DFT results

Compound  Symmetry  Theory  Result
Zn<sub>8</sub>PtPd<sub>2</sub>  C2/m  r2SCAN  real part of the dielectric function at 633 nm -9.5; ε<sub>2</sub> at 633 nm 12
Rb3Am(PO4)2  P-3m1  r2SCAN  electron effective mass in the ab plane 32 m_0
CrCsH<sub>3</sub>  P6<sub>3</sub>/mmc  HSE06  computed band gap E<sub>g</sub> 0.00 eV
LaZrBi3  Pbcm  r2SCAN+rVV10  average Bader volume per La atom 24.7 Å³; average Bader volume per Zr atom 17.1 Å³; average Bader volume per Bi atom 36.6 Å³